r2SCAN ΔSCF run on GaInO4Zn in P2/m, #10, N_O–V_In center, Ga and Zn ordered in rows, charge +2, on the In site with 6 O at 2.15 to 2.21 Å and the O site with 1 Ga at 1.94 Å and 3 In at 2.21 to 2.23 Å, atom: O with 1 N at 1.27 Å and 2 In at 2.38 to 2.45 Å, 1.3 Å from the defect (remark: such values missed their lab check; less sure, as charge may have moved towards the hole) finished: ΔEB(O 1s) relative to the same site in the perfect lattice = 3.48 eV, O 1s core-level shift with respect to the site-averaged pristine bulk value = 3.25 eV, final-state contribution to the O 1s core-level shift relative to the same site in the perfect crystal = 0.00 eV